Computed values

crystal & space group & system & theory & remark & ionization energy [eV] \\
\hline
YInV2O8(100) surface & I-4m2, No. 119 & 3.5 Å thick film & DFT-HSE06 & - & 8.3 \\
InZnVF6(11-20) surface & P312, No. 149 & 10.7 Å thick film & PBEsol+U & - & 5.8 \\
silver indium telluride(010) surface & Pna2_1, No. 33 & 4.5 Å thick film & N12-SX & - & 5.7 \\
chromia(010) surface & Immm, No. 71 & 7.7 Å thick film & DFT-PBEsol & not the ground state & 4.0 \\
magnesium indium selenide(101) surface & I-42m, No. 121 & 20.7 Å thick film & DFT-PBEsol & - & 5.8 \\
InAl2P2As & I-4m2 & (100) surface, 6.0 Å film & DFT-r2SCAN & - & 5.6 \\
SnGe2Se2Te(010) surface & Cmc2_1, No. 36 & 9.1 Å thick film & DFT-HSE06 & - & 4.7 \\
Ag2AlF5 & - & (010) film, about 14 Å thick (on the ordered crystal's own axes), with Cl for the outermost F & DFT-r2SCAN & - & 7.7 \\
WMoSeTe3 & - & neutral Te vacancy (V(Te)) (site 1 of 3) in a sheet, calculated in a cell of 36 atoms & DFT-HSE06 & doubtful & 5.4 \\
Cd4SnS4Se(11-20) surface & R3m, No. 160 & 7.8 Å thick film & DFT (LDA) & - & 5.0 \\
Cr4SnS8 & F-43m & (001) surface, 5.0 Å film & DFT-r2SCAN & - & 5.4 \\
BeCdSe2(010) surface & Pmc2_1, No. 26 & 13.9 Å thick film & DFT-r2SCAN & - & 5.7 \\